First-principles data

According to DFT-PBEsol, ScGe2SbSeS4 [Cm] (remark: without LO-TO splitting) has a highest optical phonon frequency at Γ of 289 1/cm.
According to r²SCAN+rVV10, Na2MnSnS4 [I-4] (+3% biaxial strain in the (001) plane) (remark: doubtful: it relaxed to a cell whose proportions differ from the given one's by over 8%) has a maximum spin magnetic moment on a single atom of 4.331 μ_B, a strain energy of 3.755 meV/atom and an average in-plane normal stress (+ tensile, − compressive) of 0.934 GPa.
According to DFT-r2SCAN, Cd2PbSTe2 [P3m1] has a ρ of 5.722 g/cm3, a nearest-neighbor distance averaged over all atoms of 2.765 Å, a lattice parameter a of 4.443 Å, a unit cell dimension c of 12.21 Å and an average distance from the Pb site to its 4 nearest neighbors of 3.144 Å.
According to DFT-r2SCAN, delta-Pd2Al3 ((11-20) biaxial strain, ε = +2%) (remark: without LO-TO splitting) has a highest optical phonon frequency at Γ of 324 1/cm.
At the PET-MAD-S 1.6 (machine-learned potential) level, Cs2Mg2PBi [P4mm] shows a V/N of 33.2 Å³ per atom.
According to DFT-HSE06, Sr2BiBr2 [I4/mmm] has a V/N of 36.6 Å³ per atom.
At the DFT-HSE06 level, Mg2Se3S [Pm] (remark: doubtful) shows a directional harmonic mean hole mass ⟨1/mh*⟩⁻¹ of 0.552 m_e.
At the DFT-PBEsol level, Cs2RbKH4 [P4/mmm] (remark: doubtful: the cell and its end members may not have kept one structure) shows an energy of mixing ΔE_mix (reference states: Rb3KH4 and Cs3KH4, both in space group Pm-3m) of 7.051 meV/atom.
According to ωB97X, Sc2ZnO4 [R3m] has a theoretical direct band gap of 9.699 eV.
According to MACE-MPA-0 (machine-learned potential), BeCd2Zn5Te8 [R3m] has a lowest optical-branch frequency at the BZ center (negative for an imaginary mode) of 16.65 1/cm.
At the DFT-PBEsol level, Ba4Te3O [Pm-3m] shows an average electron effective mass of 0.36 m_e.
At the DFT-r2SCAN level, BaY [Cmmm] shows a ρ of 4.343 g/cm3, a nearest-neighbor distance averaged over all atoms of 3.773 Å, a lattice parameter a of 4.309 Å, a b-axis length of 6.196 Å, a unit cell dimension c of 6.481 Å and an average distance from the Y site to its 8 nearest neighbors of 3.832 Å.
At the SCAN+rVV10 level, TlAlPAs [R3m] shows an average electron effective mass of 0.04 m_e.
At the DFT-r2SCAN level, LaZnSi [I41md] shows a mean density of states in a window of roughly ±0.2 eV centred on EF of 0.659 states/eV per atom.
At the HSE03 level, Pb3ZnSTe2Se [Pm] shows a theoretical Eg of 1.07 eV.
At the DFT-PBEsol level, Cr2InB2 [Cmmm] shows an E_f of -0.20 eV atom⁻¹.
At the DFT-PBEsol level, Ba2AuAs [R-3m] shows a V/N of 35.8 Å³ per atom.
According to HISS+SOC, SnBi4Se7 [P-3m1] (in the unit cell of SnBi4S7) has a theoretical direct band gap of 0.376 eV.
According to DFT-PBEsol, Mg4TaNbN6 [Cm] (+0.8% biaxial strain in the (100) plane) (remark: without LO-TO splitting) has a highest optical phonon frequency at Γ of 835 1/cm.
At the DFT-r2SCAN level, Ba5Bi2O2 [P4/mmm] shows an E_f of -1.90 eV atom⁻¹.
At the r²SCAN0 level, γ′-gallium monoselenide (at a pressure of 1 GPa) shows a theoretical Eg of 2.55 eV. In the lab, GaSe (phase not stated) at ambient pressure shows a band gap of 2.05 eV (298 K).
According to r²SCAN0, ZnSe (zinc monoselenide) [P4_2/mnm] has a theoretical Eg of 3.54 eV. Measurements on ZnSe (zincblende, F-43m) find a band gap of 2.82 eV (0 K).
According to mBJ, Zn3S2Se [R3m] has a theoretical Eg of 3.10 eV.
At the r²SCAN+rVV10 level, Sn2SSeTe2 [P3m1] (-1% biaxial strain in the (0001) plane) shows a theoretical Eg of 0.00 eV.